compound	symmetry	method	result	experiment
Ca3SeO6	P21/c	DFT-r2SCAN	hole mass 16° off the ab-plane normal 4.3 m₀; effective mass of holes in the b direction 5.6 m₀; m_h* (16° from a) 8.5 m₀	-
Gd6PuO12	R-3	DFT-HSE06	calculated minimum direct energy gap 2.77 eV	-
Sn6Ir7Y4	#229	DFT-r2SCAN	bare plasma frequency ω_pl 2.44 eV; Fermi-surface rms average of v_F 3.63 ×10⁵ m/s; interconnect figure of merit ρλ 33.2 ×10⁻¹⁶ Ω m²	-
chromium dioxide	#12	r²SCAN+U	formation energy per atom -2.02 eV per atom	CrO2 (P42/mnm): formation enthalpy = -598 kJ/mol (298 K)